DFT results

Cd2ZnSe2S (space group Cmc21, #36) by r2SCAN+rVV10 and r2SCAN -> Raman shift of the strongest line 144 1/cm, area percentage of the strongest Raman peak 31, Raman scattering efficiency of the most intense mode 140 ×10⁻⁹ per cm per sr, Raman scattering efficiency integrated over the whole spectrum 450 ×10⁻⁹ per cm per sr, ⟨ε∞⟩ 6.06
kappa-Ga2O3 (space group Pna21) by r2SCAN (remark: signs depend on the cell's orientation) -> d33 (SHG) 0.41 pm/V, d32 (SHG) -0.24 pm/V, d31 (SHG) -0.22 pm/V
ZnIn2TeSe3 (space group P1, #1), mobile holes (h⁺) by HSE06+SOC -> peak thermoelectric power factor per relaxation time at 300 K 5.5 ×10¹⁰ W/(m K² s), peak thermoelectric power factor per relaxation time at 600 K 19 ×10¹⁰ W/(m K² s), peak thermoelectric power factor per relaxation time at 900 K 34 ×10¹⁰ W/(m K² s)
Be2(BO3)(OH)·H2O (space group P1, #1) by r2SCAN+rVV10 (remark: without LO-TO splitting) -> highest optical phonon frequency at Γ 3615 1/cm
Ag2O3 (silver sesquioxide) (space group Fdd2, #43), temperature: 300 K by r2SCAN -> a-axis phonon thermal conductivity κph 34 W/(m·K), κ_lat (b axis) 24 W/(m·K), phonon thermal conductivity parallel to c 13 W/(m·K)
VB2O4 (space group C2/c, #15) by r2SCAN+U -> single-axis rms displacement u_rms (V, 0 K) 0.037 Å, single-axis rms displacement u_rms (B, 0 K) 0.048 Å, single-axis rms displacement u_rms (O, 0 K) 0.047 Å
LaRh3Si2 (space group P6/mmm, #191), n-type carriers by r2SCAN+SOC (remark: The undoped crystal's own electrons and holes change the coefficient by 10 μV/K or more up to 10²¹ per cm³ at 300 K, up to 10²¹ at 600 K and up to 10²¹ at 900 K, and the second set's often at heavier doping and lower temperature too. Those values, of which some even have their sign reversed, hang on the overlap, and on giving electrons and holes the same relaxation time) -> thermoelectric power at 300 K and a carrier density of 1e+18 cm⁻³ 1 μV/K, thermoelectric power at 300 K and a carrier density of 1e+19 cm⁻³ 1 μV/K, thermoelectric power at 300 K and a carrier density of 1e+20 cm⁻³ 1 μV/K, thermoelectric power at 300 K and a carrier density of 1e+21 cm⁻³ -2 μV/K
InAlSe2 (space group I4/mcm, #140) by r2SCAN+rVV10 (remark: without LO-TO splitting) -> highest optical phonon frequency at Γ 440 1/cm
NaBaScSi2O7 (space group P21/m, #11), mobile holes (h⁺) by r2SCAN+SOC -> thermoelectric power at 300 K and a carrier density of 1e+18 cm⁻³ 689 μV/K, thermoelectric power at 300 K and a carrier density of 1e+19 cm⁻³ 491 μV/K, thermoelectric power at 300 K and a carrier density of 1e+20 cm⁻³ 296 μV/K, thermoelectric power at 300 K and a carrier density of 1e+21 cm⁻³ 116 μV/K
La3InO6 (space group Cmc21) by r2SCAN -> vibrational free energy at 50 K 50 meV per atom, vibrational free energy at 100 K 48 meV per atom, vibrational free energy at 200 K 35 meV per atom, vibrational free energy at 298 K 13 meV per atom, vibrational free energy at 600 K -92 meV per atom, vibrational free energy at 1000 K -290 meV per atom
Ag2CdSiTeSe3 (space group Cm, #8) by r2SCAN+rVV10 -> vibrational free energy at 50 K 24 meV per atom, vibrational free energy at 100 K 17 meV per atom, vibrational free energy at 200 K -12 meV per atom, vibrational free energy at 298 K -51 meV per atom, vibrational free energy at 600 K -215 meV per atom, vibrational free energy at 1000 K -491 meV per atom
Ba2NbN3 (space group C2/c) by r2SCAN -> vibrational free energy at 50 K 52 meV per atom, vibrational free energy at 100 K 48 meV per atom, vibrational free energy at 200 K 32 meV per atom, vibrational free energy at 298 K 7 meV per atom, vibrational free energy at 600 K -109 meV per atom, vibrational free energy at 1000 K -318 meV per atom